When a (110) slab of tetragonal zirconium cobalt nickel antimonide Zr2CoNiSb2 in I-42d (4.3 Å film) is calculated with DFT-HSE06, the average DOS within approximately ±0.2 eV of the Fermi level is 1.171 states/eV per atom. When a Ta substitutional on Cr in C40 CrSi2 in P6222 (1 in 9) is calculated with r2SCAN+rVV10, the computed HOMO-LUMO gap is 0.000 eV. We ran DFT-PBEsol on monoclinic Lu4B3C4 in P2/m and found that its a is 3.362 Å, its unit cell dimension b is 3.443 Å and its cell length c is 11.67 Å. When an Er substitutional on Gd in cubic gadolinium sulfide Gd3S4 in I-43d (16.7% Er) is calculated with DFT-HSE06, the average DOS within approximately ±0.4 eV of the Fermi level is 0.225 states/eV per atom, the DOS spin polarization near EF is 38.68 %, the total spin magnetic moment of the cell is 38 μB and the largest local magnetic moment (spin contribution) is 7.136 μB. We ran OFR2 on an Ag substitutional on Hf (14-fold site) in orthorhombic hafnium aluminum nitride Hf3AlN in Cmcm (1 in 18) (remark: doubtful: it includes the strain energy of another functional's geometry) and found that its substitutional energy is 2.77 eV. When Rb4SbAsSn2H2 in Pm is calculated with PET-OMat-S (machine-learned potential), the bulk modulus K is 15 GPa. We ran DFT-r2SCAN on the (100) surface of V2Ni3 in Cmcm (12.6 Å film) and found that its magnetic moment per atom is 0.58 Bohr magnetons per atom. We ran DFT-PBEsol on a (100) slab of stannite Cu2CdSiTe4 in I-42m (9.1 Å film) (remark: doubtful: the cells may differ in a second way, such as a distortion that only some of them made, so their differences needn't come from the stated change) and found that its E_vac − E_CBM is 4.54 eV.